Computed values

formula & space group & case & functional & calculated band gap [eV] \\
\hline
Re4S4Te3Se & R3m & +0.5% biaxial strain in the (0001) plane & PBEsol & 0.00 \\
EuFeCoP2 & I-4m2 & - & PBEsol+U+SOC & 0.00 \\
HfZr2TiO8 & I-42m & +1% biaxial strain parallel to (001) & HSE06 & 5.20 \\
Cd4Al2PNO4 & Cm & - & DD-r2SCANH & 1.49 \\